Task: estimate the DFT-PBEsol result for AgCd₂GaSe₄ (space group I4̄).
Answer: energy of formation -0.5 eV per atom

Q: What does DFT-r2SCAN give for FrScSe₂ (space group R3̄m)?
A: The energy of formation is -1.8 eV per atom.

Task: estimate the DFT (LDA) result for Na₆O₂S (space group P3̄1m).
Answer: energy of formation -1.3 eV per atom

Q: What does DFT-PBEsol give for SnTiO₃ (space group P2₁/m)?
A: The volume is 14 Å³ per atom.

Q: What does SevenNet-l3i5 (machine-learned potential) give for Li4AgAu3Se4 (space group C2/m) (on the lattice of Li4AgAu3S4)?
A: The lowest optical phonon at the zone centre (negative if imaginary) is -43.67 cm⁻¹.

Q: What does DFT (LDA) give for SrClBr (space group R3̄m) (-1% (112̄0) biaxial strain)?
A: The energy relative to the unstrained cell is 1.066 meV/atom and the mean in-plane stress, positive in tension is -0.557 GPa.

Task: estimate the MACE-MPA-0+D3(BJ) (machine-learned potential) result for BaSr₂Al₄O₉ (space group R3̄m).
Answer: energy of formation -3.1 eV per atom

Q: What does AM05 give for RhCu3 (space group Pmm2)?
A: The energy of formation is 0.1 eV per atom.

Q: What does DFT (LDA) give for WAs₂ (tungsten diarsenide) (space group C2/m) (-1.2% (010) biaxial strain)?
A: The density of states within about 0.2 eV of the Fermi level is 0.397 states/eV per atom.

Q: What does DFT-PBEsol give for CaLaZn3In (space group P3m1) (on the lattice of BaLaZn3In)?
A: The density of states within about 0.2 eV of the Fermi level is 0.718 states/eV per atom.

Q: What does HISS give for La5TiIn2N2 (space group I4/mmm)?
A: The calculated band gap is 0.0 eV.

Task: estimate the DFT-r2SCAN result for AlBP2 (space group P3m1) (+1% uniaxial strain along [11-20]).
Answer: volume 16 Å³ per atom

Q: What does DFT-r2SCAN give for WMoIrAl (space group F-43m)?
A: The volume is 15 Å³ per atom.

Q: What does mBEEF give for Ba₂Mg₃Ga (space group R3̄m)?
A: The energy of formation is -0.2 eV per atom.

Q: What does DFT-PBEsol give for MgPt2Zn3 (space group P6/mmm)?
A: The energy of formation is -0.5 eV per atom.

Q: What does DFT-PBEsol give for RhPd₅ (space group P4/mmm) (-3% (100) biaxial strain)?
A: The lowest optical phonon at the zone centre (negative if imaginary) is 80.54 cm⁻¹.

Q: What does B3LYP give for Ca2NI (space group P63/mmc) (+1% biaxial strain in the (10-10) plane)?
A: The calculated smallest direct gap is 3.897 eV.

Task: estimate the DFT-PBEsol result for HfZrN (space group P3m1).
Answer: density of states within about 0.2 eV of the Fermi level 0.930 states/eV per atom, mean Fermi velocity 2.745 10⁵ m/s, shear modulus (Hill average) 60.81 GPa, Young's modulus (Hill average) 162.9 GPa, elastic constant C11 333.1 GPa and elastic constant C12 70.22 GPa

Q: What does DFT-r2SCAN give for HfZrTiTeSe₅ (space group P1) (remark: doubtful: the gap is so narrow that the bands may be crossed or inverted)?
A: The calculated smallest direct gap is 0.630 eV.

Q: What does HLE17 give for GaSnIO₆ (space group P312)?
A: The hole mass (harmonic mean over directions) is 0.602 m_e.

Task: estimate the MACE-MPA-0 (machine-learned potential) result for ZrTe₂ (zirconium ditelluride) (space group Fd3̄m) (in the TiTe₂ lattice) (remark: without LO-TO splitting).
Answer: top optical phonon 210 cm⁻¹

Task: estimate the DFT (LDA) result for Ni₈AgAu (space group P2/m).
Answer: density of states within about 0.2 eV of the Fermi level 1.628 states/eV per atom, spin polarisation near the Fermi level -75.66 % and largest spin moment on one atom 0.629 μB

Task: estimate the r²SCAN50 result for B₅N₂P₂As (space group I4̄m2) (-2% [001] uniaxial strain).
Answer: calculated band gap 3.4 eV

Q: What does DFT-r2SCAN give for Mo₂C (dimolybdenum carbide) (space group P3̄m1)?
A: The calculated band gap is 0.0 eV.
In the lab, MoC0.5 (alloy, β, hexagonal, P63/mmc) shows a band gap of 0 eV (a metal, no gap).